TiMoRu2 [P4/mmm] | r²SCAN+SOC | density of states within about 0.2 eV of the Fermi energy 0.686 states/eV per atom | average electron speed at the Fermi level 4.668 10⁵ m/s
Li2CuTeS3I [Cm], +1% equibiaxial strain in (010) | PET-OMat-S (machine-learned potential) | atomic volume 24.4 Å³ per atom
NaMgNdHg [F-43m], -2% [001] uniaxial strain | DFT (PBE) (remark: not the ground state) | magnetic moment 0.98 μB per atom
δ-WN [P-6m2] | DFT (PBE) (remark: without LO-TO splitting) | top zone-centre optical mode 458 cm-1
Co3Pd4Sn4 [P3m1] | revTPSS (remark: doubtful: it includes the strain energy of another functional's geometry) | formation energy -0.29 eV per atom
LiAlVP3 [Ama2] | PET-MAD-S 1.6 (machine-learned potential) (remark: doubtful: it relaxed to a cell whose proportions differ from the given one's by over 8%; without LO-TO splitting) | top zone-centre optical mode 435 cm-1
MnCoSb4 [P2/m] | DFT (PBEsol) | atomic volume 20.3 Å³ per atom
Mg2SnSe6S, sheet | revPBE (remark: doubtful) | conduction band minimum below the vacuum level 4.43 eV
ordered TiSi0.875Ge0.125 [P2/m], -2.4% [100] uniaxial strain | vdW-DF-C09 | calculated energy gap 0.00 eV
AlBN2 [Cm], -1% equibiaxial strain in (001) | PW91 | atomic volume 8.7 Å³ per atom
Mo2S3Se [R3m], -3% biaxial strain in the (0001) plane | PBE+D3(BJ) | unit-cell parameter a 3.089 Å | lattice constant c 36.99 Å | volumetric mass density 5.983 g/cm3 | average nearest-neighbor distance 2.403 Å | smallest first-neighbour distance of sulfur 2.377 Å | longest center-to-vertex distance in the S coordination polyhedron 2.387 Å
Al3P2As [Imm2] | DFT (PBEsol) (remark: without LO-TO splitting) | top zone-centre optical mode 431 cm-1